beta-Ga<sub>2</sub>O<sub>3</sub>, Mg<sub>Ga</sub>-In<sub>Ga</sub>, charge +1, spin 1, on the Ga site with 6 O at a mean 2.00 Å and the Ga site with 6 O at a mean 2.00 Å, about C1 symmetry; DD-PBE0 on HSE06 geometries; total net spin on gallium atoms -0.03 electrons; total net spin on indium atoms 0.00 electrons; total net spin on magnesium atoms -0.01 electrons; total net spin on oxygen atoms 2.04 electrons